Computed values

Al₂Ga₂BSb₅ (R3m) | r2SCAN meta-GGA | cell volume per atom 27.0 Å3/atom
Rb₃SbF₆ (R3) | DFT (PBEsol) | electron effective mass 1.97 m_e
CaGeF₆ (Fm3̄m) | GLLB-SC (remark: doubtful) | hole effective mass mh* harmonically averaged over directions 3.113 m_e
YLaGeSe (R3m) | OFR2 | electronic density of states near the Fermi level (within about 0.2 eV) 0.238 states/eV per atom | average Fermi velocity 3.729 10⁵ m/s